We ran DFT-PBEsol on Ba6Ni5O15 (space group No. 155) and found that its formation energy per atom is -1.84 eV atom⁻¹.
We ran DFT-r2SCAN on Pd10InHgSe2 (space group No. 139) and found that its formation energy per atom is -0.32 eV atom⁻¹.
We ran DFT-PBEsol on NaPSe3 (space group No. 2) and found that its formation energy per atom is -0.41 eV atom⁻¹.
When TaMo2Si4 (space group No. 38) is calculated with MACE-MPA-0 (machine-learned potential), the formation energy per atom is -0.42 eV atom⁻¹.